First-principles data

DFT (r2SCAN) predicts that monoclinic Sr2Cu2In (space group C2/c, No. 15) has an electron occupation of the 3d subshell per copper atom of 9.8, a centroid of the occupied Cu 3d PDOS (E_F = 0) of -2.85 eV, an electron occupation of the 5s subshell per indium atom of 1.6, a centroid of the occupied In 5s PDOS (E_F = 0) of -5.38 eV, an electron occupation of the 5p subshell per indium atom of 3.2 and a centroid of the occupied In 5p PDOS (E_F = 0) of -1.64 eV.

r²SCAN+rVV10 gives rhombohedral SrB2Se4 (space group R-3, No. 148) a distance to the convex hull of 53 meV per atom, a cohesive energy per atom of 4.39 eV per atom and a mass density of 3.98 g/cc.